Fe$_{4}$Li$_{2}$O$_{7}$ (space group P2$_{1}$, No. 4)
functional: r2SCAN+U
mass density: 3.58 g/cm^3

InN$_{3}$ (space group R-3m, No. 166)
functional: HSE06 under pressure (with r2SCAN's cells and pressures)
dE_g/d ln V of the lowest direct gap (HSE06): 5.80 eV

SnNa$_{2}$S$_{3}$ (space group C2/m, No. 12)
functional: GGA-PBE
E$_{form}$: -0.86 eV per atom

zircon-type ThSiO$_{4}$
functional: r²SCAN
mass density: 6.65 g/cm^3
decomposition energy ΔE$_{d}$ (compound minus competing phases): -20 meV atom⁻¹
cohesion energy: 7.26 eV per atom
measured: density 6.7 g/cm³ (thorite)

MnLi$_{3}$F$_{5}$ (space group Cc, No. 9)
functional: GGA-PBE
total magnetic moment per atom: 0.00 μ_B/atom

Pd$_{2}$Mn$_{3}$F$_{10}$ (space group P4$_{2}$/mnm, No. 136)
functional: r2SCAN+U fit to orders, Monte Carlo
Néel temperature T$_{N}$ from a fit to the energies of magnetic orderings: 189 K

FeCaO$_{2}$ (space group I4$_{1}$/amd, No. 141)
functional: r2SCAN+U
E$_{form}$: -2.33 eV per atom

GdSi (space group Pnma, No. 62)
functional: GGA-PBE
bulk modulus B: 84 GPa